[HSE06 (partly with r2SCAN force constants) + T-matrix and Boltzmann transport] zincblende silicon carbide, P on the Si site (P_{Si}), charge state +1, free-carrier scattering neglected (remark: the same calculation in r2SCAN missed its lab check on dopants that give free carriers; the defect's scattering is probably a little low): κ_L at 300 K with 1 × 10¹⁷ defects/cm³ = 541 W/m-K, 300 K lattice thermal conductivity at a defect density of 1E18 cm-3 = 541 W/m-K, κ_lat(300 K) at a defect concentration of 1×10¹⁹ cm⁻³ = 538 W/m-K, lattice thermal conductivity (LTC) with 1 × 10^20 defects/cm^3 at T = 300 K = 513 W/m-K, lattice thermal conductivity (LTC) with 1 × 10^21 defects/cm^3 at T = 300 K = 393 W/m-K
[r2SCAN + T-matrix and Boltzmann transport] gallium arsenide, Ba on the Ga site (Ba_{Ga}), defect charge -1, Ba in a relaxed off-site position, scattering by free carriers excluded (remark: this method missed its lab check on dopants that give free carriers; the defect's scattering is probably a little low; rough, as an atom is too loosely held to be harmonic): κ_L at 300 K with 1 × 10¹⁷ defects/cm³ = 42.3 W/m-K, 300 K lattice thermal conductivity at a defect density of 1E18 cm-3 = 40.7 W/m-K, κ_lat(300 K) at a defect concentration of 1×10¹⁹ cm⁻³ = 31.9 W/m-K, lattice thermal conductivity (LTC) with 1 × 10^20 defects/cm^3 at T = 300 K = 14.6 W/m-K, lattice thermal conductivity (LTC) with 1 × 10^21 defects/cm^3 at T = 300 K = 4.04 W/m-K
[HSE06 (partly with r2SCAN force constants) + T-matrix and Boltzmann transport] β-Ga2O3 [C2/m], S on O's site, threefold (two octahedral Ga neighbors) O site, neutral, 1e20 defects/cm³, averaged over directions (remark: the same calculation in r2SCAN missed its lab check): κ_lat at 300 K with the defects modeled as pure mass disorder = 16.1 W/m-K, lattice thermal conductivity κ_L at 300 K including only the force-constant perturbation of the defect = 15.2 W/m-K
[HSE06 (partly with r2SCAN force constants) + T-matrix and Boltzmann transport] germanium, substitutional vanadium impurity, charge state -1, 2 unpaired electrons, free-carrier scattering neglected, defect concentration 1 × 10²⁰ cm⁻³ (remark: the same calculation in r2SCAN missed its lab check on dopants that give free carriers; leaves out scattering by the defect's spin or reorientation; from a small supercell, whose images affect the defect strongly): 300 K lattice thermal conductivity with phonon MFPs boundary-limited to 20 nm = 7.02 W/m-K, 300 K lattice thermal conductivity with phonon MFPs boundary-limited to 100 nm = 13.5 W/m-K, 300 K lattice thermal conductivity with phonon MFPs boundary-limited to 1000 nm = 22.5 W/m-K
[PBEsol (partly with r2SCAN force constants) + T-matrix and Boltzmann transport] magnesium oxide, B on the Mg site (B_{Mg}), off-centre B configuration, q = -1, n_def = 1 × 10^20 cm^-3, phonon–electron scattering omitted (remark: the same calculation in r2SCAN missed its lab check on dopants that give free carriers): κ_lat at 300 K with the defects modeled as pure mass disorder = 51.7 W/m-K
[r2SCAN + T-matrix and Boltzmann transport] baddeleyite-type hafnium oxide, Al on the Hf site (Al_{Hf}), defects of charge -1 at 1×10²⁰ cm⁻³, no scattering by free electrons or holes, mean over crystal directions (remark: this method missed its lab check on dopants that give free carriers; the host's anharmonic force constants fit less well than usual): κ_lat at 300 K with the defects modeled as pure mass disorder = 12.2 W/m-K
[r2SCAN + T-matrix and Boltzmann transport] gallium nitride, Na on the Ga site (Na_{Ga}), defects of charge -2 at 1×10²⁰ cm⁻³, no scattering by free electrons or holes, mean over crystal directions (remark: this method missed its lab check on dopants that give free carriers; the defect's scattering is probably a little low): 300 K lattice thermal conductivity with phonon MFPs boundary-limited to 20 nm = 17.5 W/m-K, 300 K lattice thermal conductivity with phonon MFPs boundary-limited to 100 nm = 40.9 W/m-K, 300 K lattice thermal conductivity with phonon MFPs boundary-limited to 1000 nm = 78.4 W/m-K
[PBEsol (partly with r2SCAN force constants) + T-matrix and Boltzmann transport] bixbyite In2O3 [Ia-3], Ga on In's site, S6-symmetric In site, neutral, 1e20 defects/cm³ (remark: the same calculation in r2SCAN missed its lab check): 300 K lattice thermal conductivity with phonon MFPs boundary-limited to 20 nm = 3.54 W/m-K, 300 K lattice thermal conductivity with phonon MFPs boundary-limited to 100 nm = 5.93 W/m-K, 300 K lattice thermal conductivity with phonon MFPs boundary-limited to 1000 nm = 9.97 W/m-K
[PBEsol (partly with r2SCAN force constants) + T-matrix and Boltzmann transport] aluminum arsenide, O interstitial (Oᵢ), neutral charge state (remark: the same calculation in r2SCAN missed its lab check; from a small supercell, whose images affect the defect strongly; rough, as an atom is too loosely held to be harmonic): κ_L at 300 K with 1 × 10¹⁷ defects/cm³ = 70.5 W/m-K, 300 K lattice thermal conductivity at a defect density of 1E18 cm-3 = 69.7 W/m-K, κ_lat(300 K) at a defect concentration of 1×10¹⁹ cm⁻³ = 63.3 W/m-K, lattice thermal conductivity (LTC) with 1 × 10^20 defects/cm^3 at T = 300 K = 39.5 W/m-K, lattice thermal conductivity (LTC) with 1 × 10^21 defects/cm^3 at T = 300 K = 15.9 W/m-K
[HSE06 (partly with r2SCAN force constants) + T-matrix and Boltzmann transport] indium arsenide, C on the As site (C_{As}), charge state -1, free-carrier scattering neglected (remark: the same calculation in r2SCAN missed its lab check on dopants that give free carriers; the defect's scattering is probably a little low): κ_L at 300 K with 1 × 10¹⁷ defects/cm³ = 27.2 W/m-K, 300 K lattice thermal conductivity at a defect density of 1E18 cm-3 = 27.1 W/m-K, κ_lat(300 K) at a defect concentration of 1×10¹⁹ cm⁻³ = 26.1 W/m-K, lattice thermal conductivity (LTC) with 1 × 10^20 defects/cm^3 at T = 300 K = 20.5 W/m-K, lattice thermal conductivity (LTC) with 1 × 10^21 defects/cm^3 at T = 300 K = 10.3 W/m-K
[PBEsol (partly with r2SCAN force constants) + T-matrix and Boltzmann transport] beta-Si3N4 [P63/m], In on Si's site, charge -3, In relaxed off the site, like an interstitial beside a vacancy, no free-carrier scattering, 1e20 defects/cm³, averaged over directions (remark: the same calculation in r2SCAN missed its lab check on dopants that give free carriers; this method makes the pure crystal's conductivity far too high): κ_lat at 300 K with the defects modeled as pure mass disorder = 74.5 W/m-K
[HSE06 (partly with r2SCAN force constants) + T-matrix and Boltzmann transport] silicon, substitutional Be impurity (Be_{Si}), charge state -2, free-carrier scattering neglected (remark: the same calculation in r2SCAN missed its lab check on dopants that give free carriers): κ_L at 300 K with 1 × 10¹⁷ defects/cm³ = 174 W/m-K, 300 K lattice thermal conductivity at a defect density of 1E18 cm-3 = 173 W/m-K, κ_lat(300 K) at a defect concentration of 1×10¹⁹ cm⁻³ = 169 W/m-K, lattice thermal conductivity (LTC) with 1 × 10^20 defects/cm^3 at T = 300 K = 141 W/m-K, lattice thermal conductivity (LTC) with 1 × 10^21 defects/cm^3 at T = 300 K = 73.1 W/m-K
[r2SCAN + T-matrix and Boltzmann transport] rutile germanium dioxide, F on the O site (F_{O}), defects of charge +1 at 1×10²⁰ cm⁻³, no scattering by free electrons or holes, mean over crystal directions (remark: this method missed its lab check on dopants that give free carriers): κ_lat at 300 K with the defects modeled as pure mass disorder = 53.4 W/m-K
[r2SCAN + T-matrix and Boltzmann transport] cassiterite (tin dioxide), P on the O site (P_{O}), 1E20 defects/cm3 of charge +5, P shifted off its lattice site (interstitial-like, adjacent vacancy), no phonon scattering by carriers, direction-averaged (remark: this method missed its lab check on dopants that give free carriers; the defect's scattering is probably a little low; its structure depends on the supercell's size): 300 K lattice thermal conductivity with phonon MFPs boundary-limited to 20 nm = 7.02 W/m-K, 300 K lattice thermal conductivity with phonon MFPs boundary-limited to 100 nm = 9.88 W/m-K, 300 K lattice thermal conductivity with phonon MFPs boundary-limited to 1000 nm = 13.4 W/m-K
[r2SCAN + T-matrix and Boltzmann transport] c-boron nitride, P on the B site (P_{B}), q = +1, 1 unpaired spin, without phonon-carrier scattering (remark: this method missed its lab check on dopants that give free carriers; the defect's scattering is probably a little low; leaves out scattering by the defect's spin or reorientation): κ_L at 300 K with 1 × 10¹⁷ defects/cm³ = 813 W/m-K, 300 K lattice thermal conductivity at a defect density of 1E18 cm-3 = 801 W/m-K, κ_lat(300 K) at a defect concentration of 1×10¹⁹ cm⁻³ = 715 W/m-K, lattice thermal conductivity (LTC) with 1 × 10^20 defects/cm^3 at T = 300 K = 453 W/m-K, lattice thermal conductivity (LTC) with 1 × 10^21 defects/cm^3 at T = 300 K = 201 W/m-K
[r2SCAN + T-matrix and Boltzmann transport] zinc-blende InP [F-43m], Re on In's site, neutral, 1e20 defects/cm³ (remark: this method missed its lab check): κ_lat at 300 K with the defects modeled as pure mass disorder = 33.0 W/m-K, lattice thermal conductivity κ_L at 300 K including only the force-constant perturbation of the defect = 35.4 W/m-K
[r2SCAN + T-matrix and Boltzmann transport] zinc-blende ZnSe [F-43m], B on Zn's site, charge +1, no free-carrier scattering, 1e20 defects/cm³ (remark: this method missed its lab check on dopants that give free carriers; the defect's scattering is probably a little low): lattice thermal conductivity κ_L at 300 K including only the force-constant perturbation of the defect = 14.8 W/m-K
[r2SCAN + T-matrix and Boltzmann transport] aluminum nitride, Mo on the Al site (Mo_{Al}), defects of charge +3 at 1×10²⁰ cm⁻³, no scattering by free electrons or holes, mean over crystal directions (remark: this method missed its lab check on dopants that give free carriers): κ_lat at 300 K with the defects modeled as pure mass disorder = 158 W/m-K
[HSE06 (partly with r2SCAN force constants) + T-matrix and Boltzmann transport] c-boron phosphide, Y on the B site (Y_{B}), charge q = 0, with off-site relaxation of Y (remark: the same calculation in r2SCAN missed its lab check; may not be converged in the phonon mesh; rough, as it's largely extrapolated to long waves; from a small supercell, whose images affect the defect strongly): lattice thermal conductivity (LTC) with 1 × 10^21 defects/cm^3 at T = 300 K = 34.3 W/m-K
[r2SCAN + T-matrix and Boltzmann transport] indium gallium zinc oxide [R3m], vacancy on O's site, 1×10²⁰ cm⁻³ neutral defects on Ga3Zn1-coordinated oxygen sites of the ordered structure (remark: this method missed its lab check; the real, disordered material conducts heat much less well; a lower structure may have been missed; this charge state may not be the stable one): lattice thermal conductivity perpendicular to the c axis at 300 K = 22.7 W/m-K, κ_ph(300 K) along c = 18.2 W/m-K
[r2SCAN + T-matrix and Boltzmann transport] α-Al2O3 [R-3c], Y on Al's site, neutral, 1e20 defects/cm³, averaged over directions (remark: this method missed its lab check): 300 K lattice thermal conductivity with phonon MFPs boundary-limited to 20 nm = 10.8 W/m-K, 300 K lattice thermal conductivity with phonon MFPs boundary-limited to 100 nm = 16.4 W/m-K, 300 K lattice thermal conductivity with phonon MFPs boundary-limited to 1000 nm = 23.3 W/m-K
[HSE06 (partly with r2SCAN force constants) + T-matrix and Boltzmann transport] zincblende boron arsenide, Si interstitial (Siᵢ), +2 charge state, 1 × 10²⁰ defects per cm³, excluding phonon scattering by free carriers (remark: the same calculation in r2SCAN missed its lab check on dopants that give free carriers; from a small supercell, whose images affect the defect strongly): 300 K lattice thermal conductivity with phonon MFPs boundary-limited to 20 nm = 15.9 W/m-K, 300 K lattice thermal conductivity with phonon MFPs boundary-limited to 100 nm = 35.8 W/m-K, 300 K lattice thermal conductivity with phonon MFPs boundary-limited to 1000 nm = 70.6 W/m-K
[HSE06 (partly with r2SCAN force constants) + T-matrix and Boltzmann transport] α-beryllium oxide, Li on the Be site (Li_{Be}), charge state -1, free-carrier scattering neglected, directionally averaged (remark: the same calculation in r2SCAN missed its lab check on dopants that give free carriers; the defect's scattering is probably a little low): κ_L at 300 K with 1 × 10¹⁷ defects/cm³ = 382 W/m-K, 300 K lattice thermal conductivity at a defect density of 1E18 cm-3 = 380 W/m-K, κ_lat(300 K) at a defect concentration of 1×10¹⁹ cm⁻³ = 359 W/m-K, lattice thermal conductivity (LTC) with 1 × 10^20 defects/cm^3 at T = 300 K = 250 W/m-K, lattice thermal conductivity (LTC) with 1 × 10^21 defects/cm^3 at T = 300 K = 107 W/m-K
[HSE06 (partly with r2SCAN force constants) + T-matrix and Boltzmann transport] cubic diamond (carbon), substitutional Ni impurity (Ni_{C}), charge state -1, 3 unpaired electrons, free-carrier scattering neglected, defect concentration 1 × 10²⁰ cm⁻³ (remark: the same calculation in r2SCAN missed its lab check on dopants that give free carriers; leaves out scattering by the defect's spin or reorientation; from a small supercell, whose images affect the defect strongly): κ_lat at 300 K with the defects modeled as pure mass disorder = 731 W/m-K, lattice thermal conductivity κ_L at 300 K including only the force-constant perturbation of the defect = 1090 W/m-K